Task: estimate the r²SCAN+rVV10 result for the reaction Ta-N-H* + AlMe3 → Ta-N-AlMe2* + CH4 (next cycle's ligand exchange; following N-H* + TaCl5 → N-TaCl4* + HCl and then N-TaCl4* + NH3 → N-TaCl3(NH2)* + HCl and then N-TaCl3(NH2)* + NH3 → N-TaCl2(NH2)2* + HCl and then N-TaCl2(NH2)2* + NH3 → N-TaCl(NH2)3* + HCl and then N-TaCl(NH2)3* + NH3 → N-Ta(NH2)4* + HCl; the grafted Ta is bonded to one NH of the surface) on β-Si3N4(0001) with 6.0 NH2 and 6.0 NH per nm² (1.50 nm² cell).
Answer: pre-reaction HOMO level of the slab relative to E_vac -4.36 eV, E_LUMO − E_vac of the slab before reaction -0.98 eV, energy of the slab's highest occupied state with respect to vacuum after reaction and desorption of any gaseous byproduct -5.19 eV and slab ε_LUMO referenced to the vacuum level (after the step, any evolved gas removed) -1.91 eV

Q: What does r²SCAN+rVV10 give for the reaction O-WF5* + Me2NNH2 → O-WF4(NHNMe2)* + HF (co-reactant's ligand exchange; following O-H* + WF6 → O-WF5* + HF; the grafted W is bonded to one O of the surface) on α-cristobalite SiO₂(101) with a single-silanol density of 4.9 nm⁻² (computational cell spanning 1.63 nm^2)?
A: The energy of the slab's highest occupied state with respect to vacuum after reaction and desorption of any gaseous byproduct is -7.21 eV, the slab ε_LUMO referenced to the vacuum level (after the step, any evolved gas removed) is -4.06 eV and the outward dipole of the supercell after the reaction and removal of any gaseous by-product, minus that of the pre-reaction surface is 0.70 e Å.